Computed values

compound, space group, case, functional, remark, result
ordered MnSe0.5Te0.5, R3m, -, r2SCAN meta-GGA, not the ground state, net magnetization 2.50 μB/atom
Ni6InSnBiSb, Pmm2, -, revPBE, doubtful: it includes the strain energy of another functional's geometry, formation energy -0.02 eV atom⁻¹
CaGe, -, "(001) slab, about 8 Å thick", GGA-PBE, -, "near-Fermi-level density of states (DOS, window half-width ≈ 0.2 eV) 0.467 states/eV per atom"
β-zirconium nitride iodide, -, "atomically thin sheet, 2 layers", PBE+D3(BJ), -, valence band maximum below the vacuum level 5.07 eV
HgZnS2, P3m1, "(11-20) surface, 3.9 Å film", HSEsol, -, electron affinity χ 3.55 eV
PbSn4Se5, I4/mmm, "(110) surface, 12.0 Å film", GGA-PBEsol, -, valence band maximum below the vacuum level 4.09 eV
ordered NiGe0.5Si0.5, Pmn21, "(010) slab, 10.7 Å film", GGA-PBE, -, WF 4.63 eV
La2AlGaO6, R-3, -, DFT-LDA, doubtful, direction-averaged hole mass mh (harmonic mean) 1.665 m_0